Computed values

Q: What does r²SCAN give for Sr2CoScPO3 in P4/nmm?
A: The d_NN(Sc–O) is 1.99 Å, the d_NN(Co–P) is 2.25 Å and the d_NN(Sr–O) is 2.42 Å.

Q: What does r2SCAN+rVV10 give for AsP3 in Pm?
A: The P–P nearest-neighbor distance is 2.23 Å and the d_NN(As–P) is 2.33 Å.

Task: estimate the r2SCAN+rVV10 result for Cs2HgSeBr6 in I4/mmm.
Answer: d_NN(Hg–Br) 2.50 Å, d_NN(Se–Br) 2.58 Å and d_NN(Cs–Br) 3.97 Å

Q: What does r2SCAN+U+rVV10 give for K4Mn3Cl10 in I4/mmm?
A: The d_NN(Mn–Cl) is 2.46 Å and the d_NN(K–Cl) is 3.06 Å.

Task: estimate the r2SCAN+U result for cesium zinc iron fluoride (Cs2ZnFe3F12) in C2/m.
Answer: d_NN(Fe–F) 1.92 Å, d_NN(Zn–F) 1.99 Å and d_NN(Cs–F) 3.12 Å

Q: What does r²SCAN give for intermetallic La6ScMg5 in Cmmm?
A: The d_NN(La–Mg) is 3.41 Å and the d_NN(La–Sc) is 3.44 Å.

Q: What does r²SCAN give for niobium germanide (NbGe2) in Fddd?
A: The Ge–Ge nearest-neighbor distance is 2.60 Å and the d_NN(Nb–Ge) is 2.67 Å.

Q: What does r²SCAN give for Ir2PdZn8 in Immm?
A: The Zn–Zn nearest-neighbor distance is 2.53 Å, the d_NN(Ir–Zn) is 2.58 Å and the d_NN(Pd–Zn) is 2.61 Å.